Simulation summary

At the DFT (PBEsol) level, Co5Ni4 (I4/mmm) shows a lattice constant a of 7.340 Å and a lattice constant c of 3.467 Å.
According to r2SCAN meta-GGA, a sheet of Mg2SeI2 has a lattice constant a of 4.041 Å and a height between the outermost atoms of 6.519 Å.
At the r2SCAN meta-GGA level, a neutral Ca-site vacancy in MgCaRb2Sb2 (P-4m2, no. 115) (24-atom supercell, referenced to the pure elements) shows a formation energy of 3.9 eV.
According to r²SCAN+rVV10, Ni substituting for Pd in Al3Pd2Ba (P6/mmm, no. 191) (1-in-12 replacement) has a substitution energy of 1.0 eV.